Computed values

compound & space group & case & method & mean-field Curie temperature by linear response [K] & Curie-Weiss temperature by linear response [K] & magnon bandwidth by linear response [meV] \\
\hline
VMn2B4 & Immm & transition: Curie & r2SCAN linear response & 1330 & 1330 & 504 \\
L12 FeNi$_3$ & #221 & transition: Curie & r2SCAN linear response & 1741 & 1741 & 247 \\
Fe$_2$IrGa & #216 & transition: Curie & r2SCAN linear response & 1375 & 1375 & 451 \\